PbTi₃O₇ (P2₁/m), -3% uniaxial strain along [100] by PBEsol → volume 11.9 Å³ per atom